Calculated properties

gas-phase dissociative ionization e⁻ + AlF3(NCMe) → AlF3 + MeCN⁺ + 2 e⁻, NCMe: acetonitrile; r2SCAN-D4//ωB97X-D3(BJ) (remark: not checked against measurements); thermochemical threshold energy at 0 K 13.08 eV